First-principles data

formula & symmetry & case & method & remark & result \\
\hline
chalcopyrite As$_{2}$MgSn(110) slab & I$\bar{4}$2d & 8.7 Å thin film & revPBE+D3(BJ) & - & conduction band minimum below the vacuum level 4.18 eV \\
ordered AlTe$_{0.25}$Se$_{0.5}$S$_{0.25}$ & P3m1 & neutral vacant S site, pure-element reservoirs, 32-atom supercell & PBE+D3 & doubtful: it includes the strain energy of another functional's geometry & formation enthalpy 3.98 eV \\
PbS & - & sheet & HSE06@PBE & doubtful: the step to a band edge, which was taken from another method's bands, may not hold here & theoretical energy band gap 2.37 eV \\
ordered ScAuSn$_{0.5}$Ge$_{0.5}$ & P$\bar{4}$m2 & neutral Sn self-interstitial, pure-element reservoirs, 24-atom supercell & r2SCAN+D3(BJ) & - & formation enthalpy 2.48 eV \\
AlGa$_{4}$O$_{12}$Sc$_{3}$ & P1 & - & MACE-MPA-0 (machine-learned potential) & - & average volume per atom 11.7 Å³ per atom \\
Al$_{3}$Ge$_{2}$Mo$_{3}$Si & C2 & - & LAK & - & D(E) averaged from about 0.4 eV below to about 0.4 eV above E$_{F}$ 0.431 states/eV per atom \\
ordered Mg$_{0.2}$Cd$_{0.2}$Zn$_{0.6}$Se(100) slab & Imm2 & 6.1 Å thin film & r2SCAN & - & theoretical minimum direct band gap 2.121 eV \\
As$_{6}$B$_{5}$Ga & Cm & - & PBE & doubtful & m$_{e}$* 0.32 m_e \\